Computed values

r2SCAN+rVV10 run on K₂VS₃ (space group P-1) finished: formation energy from the elements = -1.38 eV/atom
r2SCAN+rVV10 run on Tl₃Nd₂DySe₆ (space group C2/m) finished: formation energy from the elements = -1.59 eV/atom
r2SCAN+rVV10 run on C₁₆H₁₈Cu₃N₂O₁₈P₄ (space group P-1) finished: formation energy from the elements = -0.80 eV/atom
r2SCAN meta-GGA run on CaMgAg2Al2 (space group P-3m1) finished: formation energy from the elements = -0.23 eV/atom
r2SCAN meta-GGA run on Mg₄Rh₂GeSi (space group P-6m2) finished: formation energy from the elements = -0.55 eV/atom
r2SCAN meta-GGA run on LaIn₅Al (space group P4/mmm) finished: formation energy from the elements = -0.29 eV/atom
r2SCAN+U run on Y3Ti4O12 (space group Pnma) finished: formation energy from the elements = -3.61 eV/atom
r2SCAN meta-GGA run on Pd₅Se₂ (space group C2/c) finished: formation energy from the elements = -0.20 eV/atom